crystal	case	theory	remark	quadrupole coupling eQVzz/h of ⁷⁵As [MHz]
zinc-blende gallium(III) arsenide	N_As–Ga_As, charge +1, spin 1/2, about C1 symmetry, nucleus: As with 4 Ga at 2.44 to 2.46 Å, 4.06 Å from the atom with the most spin	DD-PBE0 on HSE06 geometries	rough, as it's sensitive to the k-mesh	7.57